* Zn2CdS2Se in C222, no. 21: DFT (r2SCAN) (remark: without LO-TO splitting) highest optical phonon frequency at Γ 317 cm⁻¹